DFT results

compound, symmetry, method, result
La4Sb2TeS, #74, r2SCAN+rVV10, mean Bader charge (La) 1.57 e; mean Bader charge (Sb) -1.67 e; mean Bader charge (Te) -1.41 e; mean Bader charge (S) -1.52 e
KFeRhSe3, P-1, r2SCAN meta-GGA, mean Bader charge (K) 0.82 e; mean Bader charge (Fe) 0.79 e; mean Bader charge (Rh) 0.34 e; mean Bader charge (Se) -0.65 e
Y3RhIr2Al2Sn, Amm2, r2SCAN meta-GGA, mean Bader charge (Y) 1.69 e; mean Bader charge (Rh) -2.60 e; mean Bader charge (Ir) -2.48 e; mean Bader charge (Al) 1.34 e; mean Bader charge (Sn) -0.17 e
ZrNi2Ga4, #62, r2SCAN meta-GGA, mean Bader charge (Zr) 1.51 e; mean Bader charge (Ni) -0.74 e; mean Bader charge (Ga) -0.01 e
Mg2PdAu6, C2/m, r2SCAN meta-GGA, mean Bader charge (Mg) 1.64 e; mean Bader charge (Pd) -0.40 e; mean Bader charge (Au) -0.48 e
Gd2Cl5, #11, r2SCAN+rVV10, mean Bader charge (Gd) 1.84 e; mean Bader charge (Cl) -0.74 e
Ti2Ta4Ge3C3, #15, r2SCAN meta-GGA, mean Bader charge (Ti) 1.51 e; mean Bader charge (Ta) 1.49 e; mean Bader charge (Ge) -0.98 e; mean Bader charge (C) -2.01 e
C5H6N4, P-1, r2SCAN+rVV10, mean Bader charge (C) 0.71 e; mean Bader charge (H) 0.28 e; mean Bader charge (N) -1.30 e
MgZrFe4, F-43m, r2SCAN meta-GGA, mean Bader charge (Mg) 1.55 e; mean Bader charge (Zr) 1.29 e; mean Bader charge (Fe) -0.71 e
Mg2Ag5Au5, C2/m, r2SCAN meta-GGA, mean Bader charge (Mg) 1.60 e; mean Bader charge (Ag) -0.01 e; mean Bader charge (Au) -0.63 e
CaMgNbO4F, #15, r2SCAN meta-GGA, mean Bader charge (Ca) 1.66 e; mean Bader charge (Mg) 1.78 e; mean Bader charge (Nb) 2.67 e; mean Bader charge (O) -1.31 e; mean Bader charge (F) -0.89 e
C12H17Cl2NO4, #2, r2SCAN+rVV10, mean Bader charge (C) 0.37 e; mean Bader charge (H) 0.11 e; mean Bader charge (O) -1.20 e; mean Bader charge (N) -1.07 e; mean Bader charge (Cl) -0.23 e